compound	symmetry	theory	remark	result
PdNiSi₂	Pmm2, orthorhombic	GGA-PBEsol	doubtful: the cell may not be fully relaxed	lattice parameter a 3.211 Å; unit-cell edge length b 3.248 Å
Mn4CdO8	C2/m	MACE-MPA-0 (machine-learned potential)	-	average volume per atom 13.2 A^3/atom